Calculations on the product complex of the gas-phase silylation TaH3Cp2 + SiH4 → TaH3(SiH3)Cp + CpH (singlet) with ωB97X-D3(BJ) yield a ΔS with respect to the free reactants at 298 K and 1 bar of -150.9 J/(mol K), a C–Si bond length (additional bond between the reactants) of 2.78 Å, a Mayer bond order for the additional inter-reactant C-Si bond of 0.15, a d(H–Si) of the shorter extra bond linking the two reactants of 1.69 Å, a Mayer bond order of the shorter additional H-Si bond between the two reactants of 0.45 and a H–Si bond length for the longer additional bond between the two reactants of 1.73 Å.
With r2SCAN+rVV10, we obtain for the band of the N-H stretch of weakly hydrogen-bonded NH bonded to two Si (9 modes per cell) on β-Si3N4(0001) with 6.0 F and 6.0 NH per nm² (1.5 nm² cell) (remark: such values missed their lab check in r2SCAN+rVV10) an ω_harm (lowest mode of the band) of 3531 cm-1 and an upper end of the band's harmonic frequency range of 3535 cm-1.
With transition-state theory on rev-vdW-DF2//r2SCAN+rVV10, we obtain for the reaction O-GaMe2* + N2O → O-GaMe(OMe)* + N2 (oxidant's insertion; following O-H* + GaMe3 → O-GaMe2* + CH4; the grafted Ga is bonded to one O and one OH of the surface) on (101) face of α-cristobalite (SiO2) bearing 4.9 single silanols (≡Si–OH) per square nanometre (periodic cell with a 1.63 nm² cross section) (remark: not checked against measurements) a lg(r/s⁻¹) per vacant site for reaction from the gas phase at 100 °C and 1 Torr of -19.3, a lg(r/s⁻¹) per vacant site for reaction from the gas phase at 200 °C and 1 Torr of -14.6, a lg(r/s⁻¹) per vacant site for reaction from the gas phase at 300 °C and 1 Torr of -11.5, a lg(r/s⁻¹) per vacant site for reaction from the gas phase at 400 °C and 1 Torr of -9.3, a log10 of the rate constant (s⁻¹) for reaction from the adsorbed state at 100 °C of -12.2 and a log10 of the rate constant (s⁻¹) for reaction from the adsorbed state at 200 °C of -7.0.
With r2SCAN+rVV10 on rev-vdW-DF2 geometries, we obtain for an ordered monolayer of the amine C12H27N (R-NH2 → RNH2*, R = dodecyl) on bare NiAl(110) (3.46 molecules per nm², 2 per cell) (remark: not checked against measurements) a monolayer formation energy per molecule from the uncoated substrate and the vapor (negative values favorable) of -1.82 eV and a work function Φ of the uncoated substrate of 4.87 eV.
With DFT (r2SCAN), we obtain for a Ga atom (bonded to 4 O at 1.81 to 1.87 Å) in amorphous indium gallium zinc oxide with an atomic ratio of In:Ga:Zn = 1:4:1 (defect-free, melt-quenched sample 3) (remark: such values missed their lab check; a learned potential made the glass; the sign means little, as η is near 1) a ⁷¹Ga quadrupolar coupling constant C_Q of 11.0 MHz and an EFG tensor asymmetry of 1.
Calculations on a silicon-on-hafnium antisite defect complexed with boron replacing silicon (Si_Hf–B_Si) in hafnon (hafnium(IV) silicate) (charge -2, spin 1/2, about Cs symmetry, nucleus: Si with 3 O at 1.75 to 1.80 Å, part of the defect and with the most spin) with r2SCAN on HSE06 geometries (remark: the isotropic part lacks core polarization) yield a ²⁹Si Fermi contact term of -2493 MHz and a ²⁹Si dipolar hyperfine coupling T (A∥ = a_iso + 2T) of -49.9 MHz.
With DFT (r2SCAN), we obtain for an O atom (bonded to 3 In and 1 Zn; 2.30 Å from the defect) at an O vacancy (charge +2; the missing O was bonded to 3 In and 1 Zn; nearest metals Zn at 2.1 Å, In at 2.4 Å, In at 2.5 Å, In at 2.6 Å and In at 3.1 Å) in amorphous In-Zn oxide (In:Zn = 5:1) (remark: not checked against measurements; a learned potential made the glass; without the cell's charged background, about 0.2 eV higher per unit of positive charge; with the core hole its sign may differ) an initial-state ΔBE(O 1s) vs. the O mean in the defect-free film of 0.31 eV and an initial-state O 1s core-level shift (CLS) from the same atom's binding energy in the pristine structure of 0.55 eV.
With r2SCAN+rVV10, we obtain for OH adsorbed on GaN(10-10), with one OH on each top Ga and one H on each top N (molecularly adsorbed at 1.01 per nm²) (remark: at best metastable, as a reacted form is lower in r2SCAN+rVV10) an energy cost of deforming the surface to its adsorbed geometry of 0.12 eV, an adsorbate distortion energy of 0.01 eV, an interaction energy of the deformed adsorbate and surface of -0.73 eV, an E_ads,nl (nonlocal dispersion part of the adsorption energy) of -0.10 eV, a ZPE change on adsorption of 0.09 eV and a highest harmonic wavenumber of the adsorbate of 3248 cm-1.